compound  case  method  nearest Cu neighbor distance of the Zr solute [angstrom]  q_Bader of the Zr solute [e]  site volume of the Zr solute from Voronoi tessellation [Å³]
Zr-doped Σ3 (111)[1-10] symmetric tilt grain boundary of fcc Cu  site of lowest segregation energy, one solute atom per 0.66 nm²  r2SCAN meta-GGA  2.62  1.51  12.9